First-principles data

Compound	Space group	Case	Theory	Remark	Result
Si2N2O	Cmc21	F on O's site next to interstitial H, charge -2, C1 symmetry	HSE06 at r2SCAN's lattice	the structure may be metastable in r2SCAN	bond length r(H–Si) in the defect centre 1.560 Å; bond length r(F–Si) in the defect centre 1.738 Å
bilayer H-MoTe₂ at 0° twist with the stacking sequence AbA BcB	-	biaxial strain ε = -1%, site order: bottom to top, uppercase = anion	rev-vdW-DF2	not checked against measurements	theoretical energy gap 1.0 eV
hydroxylated m-HfO₂(1̄11) with 2.3 terminal and 2.3 bridging OH groups per nm²	-	band of the S-C stretch of CH2 bonded to C and S (mixed with the rock of CH3 bonded to C; skeletal bend at Hf bonded to six O and S; one mode per cell) at the reacting site after the step OH* + EtSH → SEt* + H2O, 1.3 nm² supercell	r2SCAN+rVV10	not checked against measurements; the product may have lower forms	surface-normal component of the infrared intensity per cell 0.1 km/mol
B₂H₆ adsorbed on the bare (111) facet of Ni	-	molecularly adsorbed at 1.20 per nm²	r2SCAN+rVV10	at best metastable, as a reacted form is lower in r2SCAN+rVV10	net atoms-in-molecules (Bader) charge on the adsorbate -0.23 e; adsorption-induced work function change -0.20 eV; size of the Hirshfeld-partitioned spin moment on the adsorbed species 0.04 μB
amorphous Ga-Zn oxide (Ga:Zn = 2:1)	-	O atom (bonded to 2 Ga and 1 Zn; 2.78 Å from the defect) at interstitial H (charge +1; as a hydroxyl; nearest metals Zn at 2.3 Å, Ga at 2.4 Å, Zn at 2.6 Å, Zn at 2.8 Å and Ga at 3.1 Å)	r2SCAN meta-GGA	not checked against measurements; a learned potential made the glass; without the cell's charged background, about 0.2 eV higher per unit of positive charge; with the core hole its sign may differ	initial-state chemical shift of the O 1s binding energy from its mean in the defect-free film 0.46 eV; initial-state chemical shift of the O 1s XPS binding energy from the same atom's defect-free value 0.15 eV
a-Si₃N₄ surface bearing 4.3 NH₂ groups and 4.3 NH groups per nm²	-	(cyclopentadienyl)tris(dimethylamido)hafnium adsorbed on a full inhibitor layer of 2,2,6,6-tetramethyl-3,5-heptanedione (enol) (bound by Hthd + NH2* → C11H19O2* + NH3; 1.7 per nm²), 1.16 nm² surface unit cell	rev-vdW-DF2//r2SCAN+rVV10	not checked against measurements; one patch of a glass that a learned potential made; the slab has a lower form	molecular E_ads, negative for exothermic adsorption -0.67 eV
diamond cubic silicon	-	gallium–hydrogen complex (Ga_Si–Hᵢ), lowest-energy configuration for each charge state	HSE06 hybrid DFT	-	minimum principal component of the elastic dipole tensor for q = 0 (positive = expansive) 5.9 eV; median of the three elastic dipole tensor eigenvalues for the defect with charge 0 (positive when the crystal tends to expand) 6.5 eV; largest principal value of the elastic dipole tensor in charge state 0 (positive for lattice expansion) 9.1 eV
wurtzite gallium(III) nitride	-	ruthenium interstitial (Ruᵢ)	r2SCAN meta-GGA	-	Bader charge on Ru for defect charge state q = +3 0.91 e; Bader charge on Ru for defect charge state q = +2 0.64 e; Bader charge on Ru for defect charge state q = -1 -0.21 e
La3Sn7	Cmmm	r2SCAN structure, axes a < c < b	PBEsol + Boltzmann transport with a constant mean free path	not checked against measurements	orbital MR (B ⊥ I, Bλ = 100 T nm, three-axis average) 7.6 %; orbital MR (B ⊥ I, Bλ = 1000 T nm, three-axis average) 130 %; orbital magnetoresistance with field parallel to current (average of three axes, B times mean free path = 100 T nm) 3.7 %; orbital magnetoresistance with field parallel to current (average of three axes, B times mean free path = 1000 T nm) 41 %
F-doped silicon oxide (SiOF) with 7 at.% F (amorphous Si₃₆F₈O₆₈ model)	-	reaction Si-F + H2 → Si-H + HF of one molecule with one Si-F bond, reaction at the bond whose TS lies lowest of those examined	r2SCAN+rVV10	barely checked against measurements; the glass is a bond-switching model; probably about 0.2 eV too low, to judge by coupled cluster on molecules	barrier height from the molecule's lowest-energy configuration adjacent to the bond 2.58 eV
gas-phase dissociation Mg(OMe)2 → Mg(OMe) + OCH3	-	-	CCSD(T)//ωB97X-D3(BJ)	not checked against measurements	bond dissociation energy at 0 K 4.17 eV
amorphous In-Ga oxide (In:Ga = 1:5)	-	Ga atom (with a share of the trapped electrons; neighbours O at 1.88, 1.91 and 2.07 Å; nearest metal In at 2.81 Å; 1.28 Å from the defect) at an O vacancy (charge 0; the missing O was bonded to 1 In and 3 Ga; nearest metals Ga at 1.3 Å, In at 2.2 Å, Ga at 2.4 Å, Ga at 3.0 Å and In at 3.5 Å)	HSE06 ΔSCF on r2SCAN geometries	not checked against measurements; a learned potential made the glass	Ga 2p core-level binding energy shift relative to the Ga average in the defect-free film -0.50 eV